Calculated properties

* CoFeB [#127]: DFT-r2SCAN theoretical band gap 0.0 eV
* ordered Hg$_{0.5}$Cd$_{0.5}$P$_{4}$ [#2]: r2SCANh theoretical band gap 1.4 eV
* Cd3SbI3 [Cmc21]: DFT-HSE06 theoretical band gap 2.0 eV
* SrHgTe2 [P3m1]: DFT-HSE06 theoretical band gap 0.6 eV
* In$_{3}$BiO$_{6}$ [#206]: DFT-HSE06 theoretical band gap 2.6 eV
* Ca$_{3}$GeSe$_{2}$S$_{2}$ [#8]: G0W0 with spin-orbit coupling theoretical band gap 1.9 eV
* SnGeSe2 [Pm]: DFT-HSE06 theoretical band gap 0.6 eV
* AlInCd$_{4}$Mg$_{12}$Tl$_{2}$Se$_{18}$ [#6]: G0W0 with spin-orbit coupling theoretical band gap 2.5 eV